NbWS3Se (P3m1) by GFN1-xTB (tight binding) → atomic volume 17.0 A^3/atom
Zr2Al (I4/mcm), +0.5% biaxial strain in the (001) plane by r2SCAN → atomic volume 21.1 A^3/atom